r2SCAN on r2SCAN+rVV10 geometries run on clean rutile TiO₂(110) surface, surface Ti atom (bonded to 5 O, and to C of the adsorbate; 0.9 Å below the adsorbate-free surface's top heavy atom) beside the adsorbed product of the step InMe3 → InMe2* + Me*, θ = 0.87 nm⁻² (remark: the product may have lower forms; less sure, as electrons probably drifted into a level that the hole pulls down) finished: Bader atomic charge q(Ti) in the core-hole final state, hole charge counted = 1.98 e
DFT (r2SCAN) run on monoclinic ZrO₂(010) sandwiched between TiN(001) electrodes with an excess of 5.5 O atoms/nm², Ti atom (bonded to 5 N at 1.96 to 2.16 Å and 1 O at 2.16 Å; bonded to the added O; 2.2 Å into the electrode from the electrode's other outer plane) at O on N's site (4.3 Å into the electrode from the electrode's outer plane) in a stack (remark: one small model of the interface) finished: Bader charge on Ti in the ground state = 1.93 e
DFT (r2SCAN) run on added Ti atom in a-Al₂O₃, charge state +4, averaged over the lowest-energy site in each cell (remark: a learned potential made the glass) finished: net Bader charge of Ti = 2.31 e, total magnetization = 0.0 μ_B